Simulation summary

compound	symmetry	method	result
Hf4S2Se5Te	Pm, #6	r²SCAN+D3(BJ)	lattice parameter along the a axis 6.479 Å; b lattice parameter 3.751 Å; lattice parameter c 12.60 Å
Ta2MnFe	P4/mmm, #123	r2SCAN	lattice parameter along the a axis 3.056 Å; lattice parameter c 6.083 Å; density 13.81 g/cm3; average distance from each atom to its closest neighbor 2.640 Å; shortest nearest-neighbor distance 2.638 Å